Relaxed structures from a DFT study of the N vacancy at the threading edge (a-type) dislocation in GaN (P63mc)

They can include metastable forms and reference structures, such as a clean host or a free molecule. Learned potentials proposed many of the starting structures, and made any amorphous part.

The defect in the dipole's cell (Ga340N339, charge +2, net moment 1 μB), relaxed in r2SCAN:
679
Lattice="27.1075 0 -0.0001 1.6682 27.6389 -0.0003 0 0 10.3674" pbc="T T T"
Ga 16.175 0.236 0.007
Ga 19.536 0.181 0.004
Ga 22.93 0.294 0.001
Ga 12.749 0.449 0.008
Ga 26.324 0.451 0
Ga 2.604 0.607 0
Ga 5.983 0.715 0.001
Ga 9.346 0.65 0.004
Ga 17.876 2.911 0
Ga 14.538 3.012 0.001
Ga 11.132 3.225 0.001
Ga 7.677 3.452 -0.001
Ga 18.017 8.384 -0.001
Ga 14.912 8.487 0.001
Ga 11.884 8.689 0
Ga 19.597 11.136 0
Ga 16.534 11.217 0.003
Ga 13.539 11.432 0
Ga 18.072 13.926 0.001
Ga 21.117 13.906 0.001
Ga 15.102 14.182 0.002
Ga 12.126 14.432 0.003
Ga 19.575 16.621 0.007
Ga 16.689 16.94 0.004
Ga 13.684 17.165 0.012
Ga 10.653 17.334 0.006
Ga 7.575 17.408 0
Ga 20.883 19.451 0.019
Ga 23.817 19.796 0.003
Ga 15.377 19.893 0.042
Ga 26.869 19.971 0.001
Ga 2.875 20.102 0
Ga 12.287 20.059 0.015
Ga 6.018 20.167 0.001
Ga 9.164 20.154 0.005
Ga 14.09 22.735 0.019
Ga 4.378 22.875 -0.001
Ga 7.623 22.91 0.002
Ga 10.86 22.862 0.008
Ga 19.519 25.064 0.024
Ga 23 25.192 0.007
Ga 16.008 25.335 0.022
Ga 26.407 25.368 0.002
Ga 2.658 25.513 0
Ga 12.63 25.512 0.009
Ga 5.991 25.616 0.001
Ga 9.302 25.619 0.004
Ga 17.192 22.655 0.152
N 18.016 8.392 1.947
N 21.151 8.383 1.945
N 14.911 8.501 1.947
N 24.285 8.47 1.943
N 27.382 8.637 1.939
N 11.884 8.712 1.942
N 3.284 8.858 1.925
N 9.046 9.109 1.899
N 6.101 9.226 1.88
N 16.545 11.236 1.941
N 19.598 11.152 1.939
N 22.659 11.209 1.938
N 25.691 11.379 1.937
N 13.554 11.456 1.942
N 1.582 11.594 1.932
N 10.623 11.756 1.928
N 4.525 11.861 1.916
N 7.593 11.928 1.917
N 18.084 13.942 1.93
N 21.104 13.941 1.931
N 24.101 14.124 1.935
N 15.118 14.199 1.943
N 27.092 14.341 1.935
N 12.152 14.462 1.942
N 2.976 14.556 1.93
N 9.123 14.63 1.934
N 6.038 14.66 1.93
N 19.566 16.662 1.929
N 22.516 16.844 1.922
N 16.666 16.914 1.945
N 25.493 17.086 1.938
N 1.406 17.274 1.937
N 4.479 17.392 1.938
N 7.58 17.42 1.94
N 10.668 17.353 1.945
N 20.725 19.523 1.933
N 23.76 19.808 1.942
N 26.847 19.978 1.943
N 2.867 20.103 1.944
N 6.02 20.167 1.947
N 21.666 22.421 1.943
N 24.969 22.611 1.95
N 19.532 0.144 1.973
N 16.181 0.193 1.976
N 22.926 0.258 1.964
N 12.767 0.399 1.973
N 26.321 0.413 1.96
N 2.603 0.572 1.963
N 9.357 0.619 1.973
N 5.988 0.69 1.97
N 17.875 2.885 1.964
N 21.189 2.889 1.961
N 14.543 2.979 1.967
N 24.54 2.994 1.958
N 0.81 3.143 1.958
N 11.141 3.187 1.97
N 4.223 3.321 1.965
N 7.683 3.436 1.98
N 19.545 5.61 1.955
N 22.807 5.649 1.953
N 16.285 5.654 1.959
N 12.989 5.79 1.964
N 26.098 5.766 1.953
N 2.321 5.937 1.956
N 9.595 6.062 1.974
N 5.743 6.211 1.967
N 13.703 17.187 1.951
N 15.461 19.872 1.982
N 12.321 20.062 1.958
N 9.177 20.155 1.951
N 17.422 22.435 1.977
N 14.136 22.69 1.972
N 10.874 22.844 1.963
N 28.23 22.753 1.951
N 4.38 22.86 1.953
N 7.627 22.896 1.957
N 19.533 25.008 1.995
N 22.999 25.16 1.972
N 16.054 25.251 1.983
N 26.404 25.334 1.961
N 2.656 25.483 1.959
N 12.649 25.472 1.972
N 5.992 25.592 1.962
N 9.31 25.594 1.967
Ga 19.531 2.009 2.593
Ga 16.193 2.059 2.595
Ga 22.891 2.103 2.591
Ga 26.265 2.248 2.591
Ga 12.801 2.252 2.597
Ga 2.553 2.414 2.593
Ga 9.374 2.481 2.6
Ga 5.969 2.553 2.597
Ga 17.904 4.733 2.592
Ga 21.184 4.736 2.59
Ga 14.607 4.826 2.593
Ga 24.483 4.832 2.588
Ga 0.701 4.976 2.587
Ga 11.239 5.028 2.599
Ga 4.102 5.162 2.591
Ga 7.721 5.298 2.636
Ga 19.579 7.449 2.591
Ga 16.425 7.493 2.594
Ga 22.745 7.487 2.589
Ga 13.313 7.619 2.596
Ga 25.895 7.6 2.588
Ga 1.881 7.753 2.587
Ga 10.285 7.836 2.597
Ga 4.866 7.958 2.586
Ga 18.048 10.22 2.593
Ga 21.145 10.211 2.591
Ga 14.981 10.334 2.595
Ga 24.229 10.303 2.589
Ga 27.266 10.474 2.586
Ga 11.982 10.553 2.591
Ga 3.151 10.688 2.581
Ga 9.061 10.913 2.589
Ga 6.07 11.001 2.582
Ga 19.595 12.961 2.593
Ga 22.657 13.027 2.588
Ga 16.531 13.05 2.595
Ga 25.668 13.213 2.585
Ga 13.547 13.291 2.591
Ga 1.552 13.429 2.583
Ga 10.587 13.571 2.592
Ga 4.532 13.664 2.585
Ga 7.571 13.724 2.588
Ga 18.045 15.724 2.585
Ga 21.106 15.736 2.585
Ga 24.089 15.946 2.588
Ga 15.082 16.02 2.595
Ga 27.071 16.177 2.585
Ga 12.127 16.287 2.599
Ga 2.976 16.376 2.587
Ga 9.102 16.445 2.593
Ga 6.035 16.474 2.589
Ga 19.373 18.401 2.641
Ga 22.401 18.635 2.579
Ga 25.388 18.916 2.588
Ga 13.793 19.012 2.602
Ga 1.348 19.102 2.586
Ga 4.46 19.217 2.588
Ga 7.59 19.245 2.591
Ga 10.71 19.178 2.596
Ga 23.456 21.622 2.595
Ga 15.734 21.714 2.601
Ga 26.662 21.802 2.586
Ga 2.784 21.932 2.587
Ga 12.454 21.895 2.598
Ga 6.01 21.998 2.589
Ga 9.229 21.987 2.593
Ga 17.735 24.241 2.603
Ga 21.333 24.268 2.601
Ga 24.768 24.439 2.593
Ga 14.288 24.536 2.596
Ga 28.129 24.583 2.589
Ga 4.348 24.696 2.59
Ga 7.646 24.735 2.592
Ga 10.943 24.685 2.596
Ga 19.515 26.914 2.6
Ga 22.932 27.014 2.593
Ga 16.099 27.107 2.595
Ga 26.335 27.169 2.592
Ga 2.613 27.319 2.591
Ga 12.684 27.325 2.597
Ga 5.983 27.438 2.592
Ga 9.322 27.445 2.595
Ga 7.537 8.413 2.714
Ga 16.793 18.701 2.65
Ga 20.474 21.216 2.751
N 26.261 2.277 4.55
N 17.907 4.746 4.55
N 21.184 4.751 4.547
N 24.477 4.851 4.544
N 0.691 4.997 4.545
N 16.432 7.492 4.539
N 19.58 7.452 4.538
N 22.741 7.49 4.536
N 13.327 7.61 4.536
N 25.883 7.597 4.531
N 1.854 7.74 4.524
N 10.309 7.812 4.527
N 4.822 7.93 4.511
N 7.522 8.124 4.516
N 18.043 10.216 4.534
N 21.144 10.208 4.532
N 14.973 10.321 4.534
N 24.232 10.291 4.529
N 11.969 10.532 4.531
N 27.269 10.456 4.526
N 3.154 10.671 4.519
N 9.041 10.864 4.51
N 6.079 10.965 4.497
N 16.515 13.043 4.531
N 19.589 12.962 4.529
N 22.668 13.011 4.524
N 25.681 13.192 4.525
N 13.528 13.271 4.533
N 1.564 13.409 4.525
N 10.569 13.545 4.526
N 4.544 13.643 4.516
N 7.567 13.703 4.516
N 18.03 15.733 4.511
N 21.124 15.716 4.507
N 24.104 15.923 4.525
N 15.073 16.009 4.533
N 27.082 16.158 4.528
N 12.115 16.267 4.539
N 2.986 16.36 4.526
N 9.095 16.43 4.531
N 6.037 16.461 4.527
N 22.473 18.615 4.495
N 25.407 18.904 4.531
N 13.751 19.003 4.542
N 1.355 19.093 4.533
N 4.462 19.212 4.535
N 7.586 19.239 4.537
N 10.694 19.169 4.541
N 26.641 21.806 4.546
N 2.778 21.939 4.545
N 6.01 22.004 4.546
N 19.531 2.025 4.558
N 16.192 2.078 4.561
N 22.889 2.128 4.551
N 12.799 2.282 4.561
N 2.551 2.443 4.556
N 9.371 2.504 4.569
N 5.97 2.574 4.567
N 14.612 4.843 4.553
N 11.241 5.054 4.561
N 4.094 5.186 4.555
N 7.707 5.31 4.59
N 19.524 18.394 4.561
N 16.711 18.754 4.599
N 20.248 21.213 4.598
N 23.393 21.619 4.555
N 15.68 21.71 4.56
N 12.45 21.893 4.558
N 9.231 21.991 4.55
N 17.722 24.317 4.569
N 21.324 24.259 4.573
N 24.753 24.453 4.557
N 14.284 24.563 4.567
N 28.121 24.603 4.551
N 4.347 24.714 4.551
N 10.945 24.701 4.559
N 7.648 24.75 4.554
N 19.514 26.923 4.574
N 22.928 27.036 4.559
N 16.093 27.149 4.563
N 26.33 27.197 4.553
N 2.611 27.347 4.553
N 12.681 27.353 4.564
N 5.984 27.461 4.557
N 9.322 27.466 4.561
Ga 20.952 19.505 5.149
Ga 16.175 0.235 5.191
Ga 19.538 0.182 5.187
Ga 22.934 0.299 5.185
Ga 12.749 0.449 5.191
Ga 26.326 0.453 5.184
Ga 2.605 0.608 5.183
Ga 5.983 0.716 5.185
Ga 9.346 0.651 5.187
Ga 17.876 2.911 5.184
Ga 21.195 2.917 5.181
Ga 14.538 3.011 5.185
Ga 24.544 3.026 5.179
Ga 0.81 3.177 5.178
Ga 11.132 3.225 5.184
Ga 4.222 3.359 5.178
Ga 7.677 3.452 5.183
Ga 19.549 5.621 5.18
Ga 16.289 5.665 5.18
Ga 22.809 5.661 5.176
Ga 12.992 5.801 5.177
Ga 26.095 5.778 5.172
Ga 2.315 5.949 5.165
Ga 9.586 6.08 5.171
Ga 5.752 6.254 5.161
Ga 18.017 8.383 5.183
Ga 21.154 8.376 5.18
Ga 14.911 8.485 5.185
Ga 24.287 8.459 5.177
Ga 27.378 8.618 5.176
Ga 11.883 8.686 5.184
Ga 3.271 8.834 5.172
Ga 9.002 9.049 5.166
Ga 6.115 9.173 5.153
Ga 19.597 11.133 5.184
Ga 16.533 11.212 5.187
Ga 22.671 11.184 5.18
Ga 13.534 11.423 5.184
Ga 25.705 11.352 5.177
Ga 1.591 11.567 5.174
Ga 10.593 11.72 5.178
Ga 4.539 11.832 5.171
Ga 7.583 11.9 5.173
Ga 18.069 13.918 5.19
Ga 21.122 13.902 5.182
Ga 24.126 14.086 5.178
Ga 15.085 14.156 5.188
Ga 27.113 14.311 5.176
Ga 12.12 14.428 5.186
Ga 2.993 14.531 5.177
Ga 6.039 14.641 5.177
Ga 9.104 14.608 5.181
Ga 19.586 16.576 5.166
Ga 16.635 16.849 5.196
Ga 22.552 16.8 5.183
Ga 25.521 17.056 5.179
Ga 13.668 17.16 5.199
Ga 1.425 17.254 5.18
Ga 10.645 17.334 5.19
Ga 4.485 17.379 5.18
Ga 7.572 17.408 5.183
Ga 23.831 19.791 5.179
Ga 15.299 19.902 5.211
Ga 26.875 19.971 5.181
Ga 2.876 20.101 5.181
Ga 12.266 20.057 5.195
Ga 6.017 20.167 5.183
Ga 9.157 20.154 5.187
Ga 21.647 22.435 5.19
Ga 24.969 22.627 5.181
Ga 14.082 22.739 5.206
Ga 28.234 22.772 5.182
Ga 4.381 22.876 5.183
Ga 7.622 22.911 5.186
Ga 10.856 22.864 5.192
Ga 19.53 25.06 5.208
Ga 23.009 25.206 5.192
Ga 16.009 25.336 5.207
Ga 26.412 25.372 5.186
Ga 2.66 25.515 5.184
Ga 12.629 25.514 5.193
Ga 5.992 25.617 5.184
Ga 9.301 25.62 5.187
Ga 17.178 22.657 5.331
Ga 18.243 19.449 5.454
N 22.926 0.258 7.149
N 26.321 0.414 7.144
N 2.602 0.574 7.147
N 17.875 2.886 7.147
N 21.189 2.889 7.145
N 24.54 2.994 7.142
N 0.81 3.143 7.142
N 4.223 3.321 7.149
N 19.545 5.609 7.139
N 22.807 5.647 7.137
N 16.285 5.654 7.142
N 12.989 5.79 7.148
N 26.099 5.764 7.137
N 2.321 5.936 7.14
N 18.016 8.39 7.131
N 21.152 8.38 7.129
N 14.911 8.499 7.131
N 24.287 8.465 7.126
N 27.384 8.634 7.123
N 11.882 8.71 7.125
N 3.285 8.857 7.109
N 9.045 9.109 7.082
N 6.101 9.226 7.064
N 19.598 11.147 7.122
N 16.544 11.232 7.125
N 22.665 11.196 7.12
N 25.695 11.373 7.12
N 13.55 11.45 7.126
N 1.584 11.591 7.115
N 10.622 11.754 7.111
N 4.526 11.86 7.099
N 7.592 11.927 7.1
N 18.081 13.94 7.119
N 21.121 13.909 7.112
N 24.111 14.109 7.118
N 15.106 14.183 7.128
N 27.097 14.337 7.119
N 12.149 14.458 7.125
N 2.978 14.554 7.114
N 9.121 14.628 7.117
N 6.038 14.659 7.113
N 19.6 16.549 7.068
N 22.543 16.822 7.119
N 16.646 16.868 7.122
N 25.51 17.082 7.122
N 13.694 17.187 7.14
N 1.415 17.274 7.121
N 4.481 17.392 7.121
N 7.578 17.42 7.124
N 10.661 17.352 7.13
N 20.988 19.472 7.059
N 23.854 19.812 7.122
N 15.305 19.903 7.137
N 26.885 19.984 7.123
N 2.878 20.106 7.127
N 12.265 20.069 7.139
N 6.017 20.169 7.13
N 9.158 20.158 7.134
N 21.703 22.429 7.149
N 24.984 22.617 7.138
N 28.236 22.757 7.136
N 4.38 22.863 7.137
N 7.623 22.899 7.141
N 10.86 22.851 7.146
N 26.406 25.337 7.145
N 2.656 25.485 7.143
N 5.991 25.594 7.146
N 19.532 0.144 7.156
N 16.18 0.196 7.16
N 12.762 0.407 7.156
N 9.354 0.623 7.157
N 5.987 0.692 7.154
N 14.542 2.98 7.151
N 11.139 3.19 7.154
N 7.682 3.438 7.164
N 9.594 6.062 7.158
N 5.744 6.211 7.15
N 17.342 22.493 7.155
N 14.104 22.708 7.157
N 19.529 25.007 7.179
N 22.997 25.161 7.159
N 16.038 25.275 7.168
N 12.641 25.481 7.155
N 9.306 25.598 7.15
N 18.256 19.533 7.337
Ga 19.674 18.277 7.711
Ga 19.531 2.009 7.776
Ga 16.194 2.061 7.779
Ga 22.89 2.103 7.775
Ga 26.265 2.248 7.775
Ga 12.799 2.257 7.781
Ga 2.553 2.414 7.777
Ga 9.372 2.484 7.784
Ga 5.968 2.554 7.781
Ga 17.905 4.733 7.775
Ga 21.184 4.736 7.773
Ga 14.607 4.827 7.777
Ga 24.483 4.832 7.772
Ga 0.702 4.976 7.771
Ga 11.238 5.029 7.782
Ga 4.102 5.162 7.775
Ga 7.72 5.299 7.82
Ga 19.579 7.448 7.775
Ga 16.425 7.492 7.778
Ga 22.745 7.486 7.773
Ga 13.313 7.618 7.779
Ga 25.896 7.597 7.772
Ga 1.882 7.752 7.771
Ga 10.284 7.836 7.781
Ga 4.866 7.958 7.77
Ga 18.047 10.218 7.778
Ga 21.146 10.208 7.775
Ga 14.98 10.331 7.779
Ga 24.233 10.296 7.773
Ga 27.269 10.471 7.77
Ga 11.98 10.55 7.775
Ga 3.152 10.687 7.765
Ga 9.06 10.912 7.773
Ga 6.07 11 7.765
Ga 16.529 13.047 7.78
Ga 19.595 12.957 7.775
Ga 22.67 13.008 7.774
Ga 25.677 13.205 7.77
Ga 13.54 13.283 7.778
Ga 1.556 13.426 7.767
Ga 10.585 13.569 7.776
Ga 4.534 13.662 7.769
Ga 7.57 13.722 7.772
Ga 18.049 15.727 7.788
Ga 21.139 15.689 7.782
Ga 24.114 15.928 7.77
Ga 15.072 16.001 7.789
Ga 27.084 16.172 7.769
Ga 12.12 16.283 7.782
Ga 2.982 16.373 7.77
Ga 9.098 16.443 7.777
Ga 6.035 16.472 7.773
Ga 22.531 18.621 7.787
Ga 16.595 18.665 7.76
Ga 25.443 18.915 7.774
Ga 13.722 19.023 7.801
Ga 1.369 19.102 7.772
Ga 4.464 19.217 7.772
Ga 7.581 19.244 7.776
Ga 10.681 19.178 7.783
Ga 20.517 21.132 7.799
Ga 23.475 21.615 7.774
Ga 15.691 21.718 7.772
Ga 26.67 21.803 7.77
Ga 2.787 21.933 7.77
Ga 12.434 21.899 7.78
Ga 6.008 21.999 7.773
Ga 9.221 21.989 7.777
Ga 17.71 24.26 7.786
Ga 21.328 24.261 7.787
Ga 24.769 24.441 7.775
Ga 14.279 24.547 7.779
Ga 28.13 24.586 7.773
Ga 4.348 24.698 7.773
Ga 7.644 24.737 7.776
Ga 10.938 24.689 7.779
Ga 19.514 26.913 7.781
Ga 22.931 27.014 7.777
Ga 16.092 27.12 7.78
Ga 26.335 27.17 7.776
Ga 2.613 27.32 7.775
Ga 12.68 27.331 7.78
Ga 5.982 27.44 7.776
Ga 9.32 27.448 7.779
Ga 7.537 8.412 7.898
Ga 18.397 19.82 9.419
N 19.58 18.345 9.623
N 19.531 2.024 9.741
N 16.192 2.079 9.744
N 22.887 2.124 9.736
N 12.799 2.283 9.746
N 26.26 2.275 9.734
N 2.551 2.442 9.74
N 17.907 4.746 9.734
N 14.612 4.844 9.737
N 21.183 4.75 9.731
N 24.477 4.85 9.728
N 0.691 4.996 9.729
N 11.241 5.054 9.745
N 4.094 5.186 9.738
N 16.432 7.493 9.723
N 19.58 7.452 9.722
N 22.741 7.49 9.719
N 13.328 7.611 9.72
N 25.882 7.597 9.715
N 1.854 7.74 9.708
N 10.31 7.814 9.711
N 4.822 7.93 9.695
N 7.523 8.125 9.7
N 18.043 10.217 9.718
N 21.144 10.209 9.716
N 14.974 10.323 9.719
N 24.232 10.292 9.714
N 11.974 10.537 9.716
N 27.269 10.457 9.711
N 3.154 10.671 9.703
N 9.043 10.866 9.694
N 6.08 10.965 9.681
N 16.518 13.048 9.715
N 19.589 12.962 9.711
N 22.666 13.013 9.711
N 25.68 13.193 9.711
N 13.541 13.285 9.72
N 1.564 13.41 9.709
N 10.573 13.548 9.71
N 4.544 13.644 9.7
N 7.569 13.704 9.7
N 18.038 15.744 9.712
N 21.108 15.718 9.708
N 24.103 15.924 9.707
N 15.115 16.046 9.729
N 27.08 16.159 9.713
N 12.128 16.271 9.722
N 2.986 16.361 9.711
N 9.101 16.431 9.715
N 6.039 16.462 9.711
N 22.458 18.633 9.721
N 16.77 18.813 9.709
N 25.399 18.907 9.72
N 13.787 19.015 9.75
N 1.352 19.095 9.72
N 4.462 19.213 9.72
N 7.591 19.24 9.723
N 10.707 19.17 9.73
N 20.072 21.123 9.652
N 23.335 21.61 9.736
N 15.697 21.71 9.745
N 26.622 21.805 9.731
N 2.772 21.939 9.729
N 12.455 21.894 9.741
N 6.009 22.004 9.73
N 9.233 21.991 9.735
N 24.744 24.447 9.74
N 28.117 24.602 9.735
N 4.346 24.713 9.735
N 7.648 24.75 9.738
N 10.946 24.7 9.744
N 22.921 27.024 9.744
N 16.093 27.15 9.75
N 26.327 27.193 9.737
N 2.61 27.346 9.737
N 12.681 27.352 9.748
N 5.984 27.46 9.741
N 9.322 27.465 9.745
N 9.371 2.504 9.753
N 5.97 2.573 9.75
N 7.706 5.311 9.774
N 21.295 24.233 9.758
N 17.718 24.32 9.759
N 14.285 24.561 9.752
N 19.513 26.924 9.756
Ga 2.314 5.949 10.349
Ga 5.752 6.254 10.346
Ga 6.116 9.173 10.337
Ga 21.194 2.917 10.365
Ga 24.543 3.024 10.363
Ga 0.809 3.176 10.362
Ga 4.222 3.358 10.362
Ga 19.549 5.621 10.363
Ga 16.289 5.665 10.364
Ga 22.809 5.661 10.36
Ga 12.992 5.802 10.361
Ga 26.095 5.778 10.356
Ga 9.586 6.081 10.355
Ga 21.154 8.377 10.364
Ga 24.287 8.459 10.361
Ga 27.378 8.618 10.36
Ga 3.272 8.834 10.356
Ga 9.003 9.05 10.35
Ga 22.67 11.185 10.365
Ga 25.704 11.352 10.361
Ga 1.591 11.568 10.358
Ga 10.595 11.722 10.362
Ga 4.539 11.832 10.355
Ga 7.584 11.901 10.357
Ga 24.124 14.088 10.363
Ga 27.112 14.312 10.361
Ga 2.993 14.532 10.361
Ga 6.04 14.642 10.362
Ga 9.107 14.608 10.366
Ga 22.547 16.798 10.361
Ga 25.517 17.057 10.364
Ga 1.423 17.255 10.365
Ga 4.486 17.379 10.365
Ga 21.574 22.407 10.359
Ga 24.942 22.624 10.363
Ga 28.225 22.77 10.365
